formula; symmetry; case; functional; remark; surface energy [J/m²]
calcium scandium selenide (CaScSe2); R-3m; (10-10) face, film 4.5 angstroms in thickness; r2SCAN meta-GGA; -; 0.84
MgHfNiZn intermetallic; F-43m; (1 1 0) face, film 8.9 angstroms in thickness; vdW-DF-cx; doubtful: it includes the strain energy of another functional's geometry; 1.97
Co3Sn4 intermetallic; R-3m; (10-11) face, film 10.3 angstroms in thickness; optPBE-vdW; doubtful: it includes the strain energy of another functional's geometry; 1.10
CaPtZnAl2 intermetallic; I4mm; (1 0 0) face, film 8.2 angstroms in thickness; HSE06 hybrid DFT; doubtful: it includes the strain energy of another functional's geometry; 1.16
La2Pt2SbP (11-20); P3m1; film 4.4 angstroms in thickness; SOGGA; doubtful: it includes the strain energy of another functional's geometry; 1.07
ZrTiAg intermetallic; I4mm; (1 1 0) face, film 8.7 angstroms in thickness; r²SCAN+SOC; -; 1.90
strontium gallium nitride (SrGaN); P4/nmm; (1 0 0) face, film 5.7 angstroms in thickness; r2SCAN meta-GGA; -; 1.06
manganese monogermanide (MnGe); P6/mmm; (10-10) face, film 15.9 angstroms in thickness; r²SCAN+rVV10; doubtful: it includes the strain energy of another functional's geometry; 1.55